Simulation summary

RPBE//r²SCAN+rVV10 predicts that the etch step (*O)3SiF + H2O(g) → (*O)2SiF(OH) + *OH (H2O breaking the Si-O back bond) on (101) α-cristobalite SiO₂ bearing 4.9 NH₂ groups per nm² (in-plane cell area of 1.63 nm²) (remark: r2SCAN+rVV10 missed its lab check on barriers; the surface is metastable, as it has a lower form) has an activation energy E_a with respect to the adsorbed reactant state of 1.60 eV, a transition-state energy relative to the separated reactants of 1.38 eV and a back-reaction barrier of 1.12 eV.